Compound & System & Functional & Remark & E$_{seg}$ vs. substitutional solute in bulk NiSi (E$_{seg}$ < 0: segregation favored) [eV] \\
\hline
Ti substituting for Si at the (111) twin boundary in MnP-type NiSi & substituting for Si 1.6 Å from the boundary plane, one solute atom per 1.14 nm² & r2SCAN meta-GGA & not checked against measurements & 0.24 \\